DFT results

With ωB97M-V/C-PCM//B3LYP-D4, we obtain for In–As bond cleavage in In(OH)2(H2O)-AsH2 (a cluster model of InAs) by HF in aqueous solution (3 added explicit waters, c(etchant) = 1 mol/L, via initial addition of the new group to the metal) (remark: this method missed its lab check; includes the metal's uptake of water; the metal may hold too few waters) a ΔG_PC relative to isolated reactants (T = 25 °C) of 8.6 kJ/mol.

Calculations on a complex of a Fe atom occupying a Ga lattice site and a N self-interstitial in alpha-gallium nitride (M_tot = 4 μ_B at q = +2, M_tot = 3 μ_B at q = +1) with HISS + one-dimensional multiphonon theory with HSE06 coupling (remark: may be a broken-symmetry spin state; other routes probably dominate; such values missed their lab check badly, and real capture can be far faster) yield a σ_p(T = 300 K) for direct multiphonon capture of a hole at a defect of charge +1 of 9.2e-20 cm².

With r2SCAN meta-GGA, we obtain for interstitial H in a stack with an a-HfO2 dielectric and Ru(0001) top and bottom electrodes (4.2 Å from the electrode's outermost atomic layer at interface 1, in the amorphous HfO2, 10.5×10¹³ cm⁻²) (remark: one site in one model; only its sign was checked against measurements) a ΔΦ_B,n (> 0 when the effective work function increases) of -0.32 eV.

Calculations on the reaction Ru(C6H6)(chd)* + O* → Ru(cyclo[CCHCHCHCHCH])(chd)* + OH* on Ru(0001) (chd: 1,3-cyclohexadiene) with harmonic transition-state theory on optB88-vdW//rev-vdW-DF2 (remark: the same calculation in rev-vdW-DF2 missed its lab check on barriers; an adsorbate's ring lies on the surface, and has nearly left its metal) yield a log10 of the site-normalized backward rate constant in s⁻¹ at unit coverages, 300 °C of -14.8.

With PBEsol + non-self-consistent spin-orbit coupling on rescaled r²SCAN geometries, we obtain for a free-standing 0.5 nm thick (100) film of AuAl2 (Fm-3m) (3 atomic layers, both faces Al-terminated) a g(E_F), electronic density of states per atom at the Fermi level of 0.659 states/(eV atom).

With HSE06 hybrid DFT, we obtain for a Tc atom occupying a Ti lattice site in rutile titanium dioxide (charge +1, spin 1, about C2 symmetry, nucleus: O with 1 Tc at 1.90 Å and 2 Ti at 2.03 to 2.07 Å, 1.9 Å from the atom with the most spin, mean of 2 alike) a Fermi contact hyperfine coupling a_iso of ¹⁷O of 1.04 MHz, an axial component of the ¹⁷O hyperfine tensor, (A∥ − A_iso)/2 of -6.19 MHz, a C_Q(¹⁷O) of -1.79 MHz, an EFG asymmetry parameter η of 0.29, a spin density integrated over the atom's Voronoi cell of 0.035 electrons and a net p-electron spin within the atom's projector augmented-wave sphere of 0.010 electrons.

Calculations on In migration by the vacancy mechanism in CoSi2 (Fm-3m) (on Si's site, paired with a vacancy of Si) with r2SCAN meta-GGA (remark: not checked against measurements; may not be converged with the cell's size; the host rearranges differently round the pair and the lone vacancy) yield a solute–vacancy binding energy (positive = attractive) of 0.62 eV.

Calculations on the reaction ZrCp2Cl2* + AlI2* → ZrCp2Cl* + AlClI2* on Al-terminated D023-ZrAl3(110) with harmonic transition-state theory on r²SCAN+rVV10//rev-vdW-DF2 (remark: the same calculation in rev-vdW-DF2 missed its lab check on barriers) yield a log10 of the site-normalized backward rate constant in s⁻¹ at unit coverages, 300 °C of 9.3.

Calculations on F-43m ZnTe containing 2.8×10²⁰ cm⁻³ of Ga_Zn defects (1.56% of Zn sites) (ordered neutral dopants, r2SCAN+rVV10 lattice parameters of the pristine host, spin-orbit coupling neglected) with r2SCAN meta-GGA (remark: not checked against measurements; its carriers are neither clearly free nor bound) yield a mean energy of the minority-spin Ga s level in the conduction band (above the valence band edge) of 1.95 eV, a bottom of the minority-spin Ga s level in the conduction band (above the valence band edge) of 1.86 eV, a top of the minority-spin Ga s level in the conduction band (above the valence band edge) of 2.01 eV, a filling of the minority-spin Ga s level in the conduction band of 0.0 % and a share on Ga of the minority-spin Ga s level in the conduction band of 30 %.

With HSE06 hybrid DFT, we obtain for Hf-for-N substitution in a suspended h-BN monolayer (remark: such values missed their lab check) a (+2/+1) charge transition level above the VBM of -1.14 eV and a position of the +2/+1 defect transition level relative to E_vac of -7.71 eV.

With RPBE, we obtain for a lone C ad-atom on Re(0001) (remark: the same calculation in r2SCAN+rVV10 missed its lab check on barriers) an activation energy for adatom hopping along the easiest direction of 0.434 eV.

With r²SCAN+rVV10 on rev-vdW-DF2 geometries, we obtain for an ordered monolayer of the phosphonic acid C11H25O4P (R-PO(OH)2 → RPO3H* + H*, R = 11-hydroxyundecyl, H* on a surface anion) on bare monoclinic ZrO2(-111) (4.51 molecules per nm², 2 per cell) (remark: this kind of calculation missed its lab check; such changes were mostly too negative; a proton has passed between the heads, so the equation gives their average form) a work function shift ΔΦ on coating (vacuum-level step, excluding band bending) of -0.77 eV.